Compound & Symmetry & System & Functional & Remark & Defect formation energy [eV] \\
\hline
SrMg11Pt & P-1 & neutral Pt-on-Mg antisite (next to 8 Mg and 2 Pt), 26-atom cell, from the pure elements & GGA-PBEsol & - & -1.55 \\
Ti$_{2}$NbAl$_{9}$ & I4/mmm, #139 & neutral antisite Al on the Nb sublattice, 48-atom cell, from the pure elements & GGA-PBEsol & - & 2.28 \\
Mg$_{2}$V$_{2}$O$_{7}$ & C2/c, #15 & neutral vanadium vacancy, 44-atom cell, from the pure elements & GGA-PBEsol & doubtful: the cell isn't fully relaxed & 11.52 \\
Co$_{3}$In$_{2}$O$_{8}$ & C2/m, #12 & neutral In self-interstitial, 26-atom cell, from the pure elements & N12 & doubtful: it includes the strain energy of another functional's geometry & 1.22 \\
Ca$_{2}$IrB & R3m, #160 & neutral Ca vacancy (site 2 of 2), 28-atom cell, from the pure elements & vdW-DF & doubtful: it includes the strain energy of another functional's geometry & 1.69 \\
La$_{3}$Cu$_{8}$Zn & P3m1, #156 & neutral Cu vacancy (next to 6 Cu, 5 La and 1 Zn), 36-atom cell, from the pure elements & PET-OMat-S (machine-learned potential) & - & 0.87 \\
InSb$_{5}$Se$_{4}$Te$_{5}$ & - & neutral antisite In on the Te sublattice (site 3 of 5) in a sheet, 30-atom cell, from the pure elements & MS1 & doubtful: it includes the strain energy of another functional's geometry & 1.70 \\
Rh$_{2}$Pt & I4/mmm, #139 & neutral Rh vacancy, 27-atom cell, Pt-rich & SevenNet-l3i5 (machine-learned potential) & - & 0.80 \\
TaAs$_{2}$ & C2/m, #12 & neutral P at an interstitial site, 36-atom cell, As-rich & r²SCAN+D3(BJ)-ATM & - & 4.58 \\
Mg$_{3}$MoO$_{6}$ & R$\bar{3}$, #148 & neutral H at an interstitial site, 40-atom cell, from the pure elements & vdW-DF & doubtful: it includes the strain energy of another functional's geometry & 0.72 \\
Na$_{3}$FeF$_{6}$ & P2$_{1}$/c, #14 & neutral H at an interstitial site, 40-atom cell, from the pure elements & r²SCAN+rVV10 & doubtful: it includes the strain energy of another functional's geometry & 1.05 \\
MnPdP & P4/nmm, #129 & neutral Mn vacancy, 24-atom cell, from the pure elements & MACE-MPA-0 (machine-learned potential) & - & 1.08 \\
InGa$_{2}$N$_{2}$As & P3m1, #156 & neutral Ga vacancy (next to 1 N), 24-atom cell, from the pure elements & r²SCAN & - & 1.83 \\
Pd5Ag4Zn & P4/mmm & neutral Ag vacancy (site 2 of 2), 40-atom cell, from the pure elements & SevenNet-l3i5 (machine-learned potential) & - & 1.37 \\
WMo2S6 & Cm & neutral S-on-Mo antisite, 36-atom cell, from the pure elements & HSE06+D3(BJ) & doubtful: it includes the strain energy of another functional's geometry & 6.45 \\
Ru$_{3}$CuAl$_{4}$ & P4/mmm, #123 & neutral O at an interstitial site, 32-atom cell, from the pure elements & HSE & doubtful: it includes the strain energy of another functional's geometry & -0.93 \\
ordered Hf$_{0.5}$Ti$_{1.5}$P & I4mm, #107 & neutral P vacancy (next to 4 Hf and 5 Ti), 30-atom cell, from the pure elements & vdW-DF3-opt2 & doubtful: it includes the strain energy of another functional's geometry & 5.07 \\
Ag$_{12}$Zn$_{3}$Ga & P4/mmm, #123 & neutral antisite Zn on the Ag sublattice (site 3 of 5), 32-atom cell, from the pure elements & r²SCAN+SOC & doubtful: it includes the strain energy of another functional's geometry & 0.01 \\
Rb$_{2}$Mn$_{3}$Se$_{4}$ & Ibam, #72 & neutral Mn self-interstitial, 36-atom cell, from the pure elements & optB88-vdW & not the ground state; doubtful: it includes the strain energy of another functional's geometry & 1.19 \\
Sc$_{2}$Rh$_{6}$B & Fm$\bar{3}$m, #225 & neutral Rh vacancy, 36-atom cell, from the pure elements & HSE & doubtful: it includes the strain energy of another functional's geometry & 2.58 \\
MgScPt$_{4}$Si$_{2}$ & Amm2, #38 & neutral antisite Sc on the Pt sublattice (site 1 of 2), 24-atom cell, from the pure elements & TM & doubtful: it includes the strain energy of another functional's geometry & 1.04 \\
ScCo$_{2}$In & P4/mmm, #123 & neutral In vacancy, 32-atom cell, from the pure elements & PET-OMAD-S (machine-learned potential) & - & 3.20 \\
MgRhCu$_{2}$ & P4/mmm, #123 & neutral N at an interstitial site, 32-atom cell, from the pure elements & r²SCAN & - & 0.50 \\
Ba$_{2}$Pd$_{6}$AlB & C2/m, #12 & neutral Pd vacancy, 30-atom cell, from the pure elements & r²SCAN & - & 1.36 \\